Calculated properties

CaMgGa (Pnma, orthorhombic) was studied in r2SCAN meta-GGA, where its mean Bader effective charge Q_B of Ca equals 1.33 e, its mean Bader effective charge Q_B of Mg equals 1.28 e and its mean Bader effective charge Q_B of Ga equals -2.61 e.